Simulation summary

## TlAgMgF6 (P4_2nm)
DFT-HSE06 results
calculated smallest direct gap: 2.41 eV
calculated energy gap including spin-orbit interaction: 2.14 eV
calculated SOC-corrected minimum direct gap: 2.35 eV